DFT results

nitrided GeO2/Ge(001), Ge atom (bonded to 2 O at 1.78 Å and 2 Ge at 2.42 to 2.46 Å; 1.0 Å into the Ge from the interface) in a stack by hybrid DFT (HSE06) (remark: one small model of the interface) => q_IAO(Ge) in the ground state 0.93 e
SiO2/Si0.75Ge0.25(001) strained to Si, Ge atom (bonded to 4 Si at 2.41 to 2.66 Å; 2.4 Å from the defect's centre; 2.3 Å into the Si0.75Ge0.25 from the interface) at a Ge vacancy (charge 0; 0.5 Å into the Si0.75Ge0.25 from the interface) in a stack by hybrid DFT (HSE06) (remark: one small model of the interface; the alloy is an ordered stand-in; atoms move off their sites) => q_IAO(Ge) in the ground state -0.19 e